ScZrN₂ [R-3m, No. 166]
functional: PBEsol
average DOS within approximately ±0.2 eV of the Fermi level: 0.241 states/eV per atom
⟨vF⟩: 8.163 10⁵ m/s
VRH shear modulus G: 174.7 GPa
VRH-averaged elastic modulus E: 421.7 GPa
single-crystal elastic constant C11: 471.2 GPa
single-crystal elastic constant C12: 117.5 GPa

Ta₃WMo₂ [P4/mmm, No. 123], (110) surface plane, film 4.5 angstroms in thickness
functional: PBEsol
average DOS within approximately ±0.2 eV of the Fermi level: 1.196 states/eV per atom

gallium(II) sulfide [C2/m, No. 12], 2D sheet, 3 layers thick
functional: MS1
electron affinity: 3.41 eV

RhCoPt₂ [R-3m, No. 166], (11-20) surface plane, film 5.4 angstroms in thickness
functional: r2SCAN
average DOS within approximately ±0.2 eV of the Fermi level: 1.007 states/eV per atom
near-EF spin polarization: -63.57 %
largest atomic spin magnetic moment: 2.312 Bohr magnetons

La₃AgSnS₇ [P6₃, No. 173], Cl incorporated on the S sublattice (site 2 of 3), substituted fraction x = 1/14
functional: r2SCAN+D3(BJ)
total magnetic moment per cell: 1 Bohr magnetons
largest atomic spin magnetic moment: 0.199 Bohr magnetons

Cd₄BeSTe₄ [Cm, No. 8]
functional: r2SCAN
volume per atom: 30.6 Å3/atom

ZrWTi₃C₅ [R3m, No. 160], neutral W-on-Zr antisite, 40-atom supercell, referenced to the pure elements
functional: r2SCAN
E_form: 1.45 eV

SnGe2Si5 [I-42m], Al substituting for Si (next to 4 Si), 1 in 25
functional: HSE06
computed largest gap near EF: 0.914 eV
computed HOMO-LUMO gap: 0.000 eV

HgBiAs [R3m]
functional: PET-OMAD-S (machine-learned potential)
bulk modulus B0: 25 GPa

In₃Al₂N₂P₃ [Imm2, No. 44], (100) surface plane, film 5.6 angstroms in thickness
functional: r2SCAN
computed E_gap: 0.65 eV

Rb2PdF3Cl [Amm2], (110) surface, 3.5 Å film
functional: HSE06
IP: 6.35 eV

Y3Sc4InN8 [Cm]
functional: HSE06
computed largest gap near EF: 1.453 eV
computed HOMO-LUMO gap: 1.453 eV

L12 titanium trialuminide [Pm-3m, No. 221], (111) surface plane, film 4.6 angstroms in thickness
functional: HSE06
remark: doubtful: it includes the strain energy of another functional's geometry
surface energy γ: 1.32 J/m^2

MgZr₃Ir₂NiGa₂ [Amm2, No. 38]
functional: PBEsol
computed E_gap: 0.00 eV

BaNiGe₂ [R-3m, No. 166], (11-20) surface plane, film 14.2 angstroms in thickness
functional: HSE06
remark: doubtful
average DOS within approximately ±0.2 eV of the Fermi level: 0.429 states/eV per atom

Nb₃Mo₂ [I4/mmm, No. 139]
functional: HSE06
average DOS within approximately ±0.4 eV of the Fermi level: 0.683 states/eV per atom

alumina [C2/c, No. 15], (010) surface plane, film 11.5 angstroms in thickness
functional: PBEsol
IP: 7.10 eV

BaSr3Mg2S4Br4 [Amm2]
functional: PBEsol
heat of formation: -1.97 eV atom⁻¹

orthorhombic copper germanate, vanadium incorporated on the Ge sublattice, substituted fraction x = 1/8
functional: optB86b-vdW+U
remark: not the ground state
total magnetic moment per cell: 9 Bohr magnetons
largest atomic spin magnetic moment: 1.009 Bohr magnetons

Nb₃V₈Mo [P3m1, No. 156], Zr incorporated on the Nb sublattice (next to 4 Nb and 12 V), substituted fraction x = 1/9
functional: HSE06
substitution energy: 0.68 eV

La₂FeZnC [P4/mmm, No. 123]
functional: r2SCAN
average DOS within approximately ±0.4 eV of the Fermi level: 0.620 states/eV per atom

Cs₂SiH₂F₄ [C2/m, No. 12], (010) surface plane, film 11.8 angstroms in thickness
functional: N12-SX
IP: 6.59 eV

TiMo2S6 [Cm], sheet, 2 layers
functional: r2SCAN+D3(BJ)
IP: 6.20 eV

TiTaAl₄ [Cmcm, No. 63]
functional: MACE-MPA-0 (machine-learned potential)
remark: without LO-TO splitting
highest Γ-point phonon frequency: 341 1/cm

In₉Sn₂Bi [P4/mmm, No. 123], neutral Sn-on-In antisite (site 3 of 4), simulation box of 24 atoms
functional: PBEsol
average DOS within approximately ±0.4 eV of the Fermi level: 0.506 states/eV per atom

rhombohedral Ba₂BiTaO₆, In incorporated on the Bi sublattice, substituted fraction x = 1/4
functional: HSE06
remark: doubtful: it includes the strain energy of another functional's geometry
substitution energy: -1.58 eV

Pd₅Si [Cmcm, No. 63], neutral Pd monovacancy (next to 11 Pd and 1 Si), simulation box of 36 atoms
functional: r2SCAN
average displacement of first-nearest-neighbor atoms away from the defect site: -0.059 Å
maximum host-atom displacement Δr_max: 0.149 Å

Ti₅Sn₃ [P6₃/mcm, No. 193], Lu incorporated on the Sn sublattice, substituted fraction x = 1/12
functional: HSE06
substitution energy: 3.02 eV

CaNi₂Ga [P6₃/mmc, No. 194], (11-20) surface plane, film 10.2 angstroms in thickness
functional: PBEsol
remark: doubtful
average DOS within approximately ±0.2 eV of the Fermi level: 0.761 states/eV per atom

Pd4NiAlP [P4/mmm], neutral Ni vacancy, 28-atom cell, from the pure elements
functional: PET-OMat-S (machine-learned potential)
E_form: 0.54 eV

CaLa₄Ag₅ [P4/mmm, No. 123], (110) surface plane, film 5.2 angstroms in thickness
functional: r2SCAN
remark: doubtful
average DOS within approximately ±0.2 eV of the Fermi level: 1.200 states/eV per atom

Mg₅Pd₆Sn [P2/m, No. 10]
functional: r2SCAN
unit cell dimension a: 4.523 Å
unit-cell edge length b: 6.307 Å
unit-cell edge length c: 7.027 Å